DFT results

HSE06 on r2SCAN geometries gives Bi on Si's site at the perfect 60° dislocation in Si in Fd-3m (Burgers vector 1/2⟨110⟩, line along ⟨110⟩, glide plane (111), core structure: glide set, with a 5/7 ring and its core atoms paired along the line, one defect per 15.4 Å of line) (remark: not checked against measurements) a most stable charge state (at the core, Fermi level at mid-gap) of 1 e and a most stable charge state (in the bulk, Fermi level at mid-gap) of 1 e.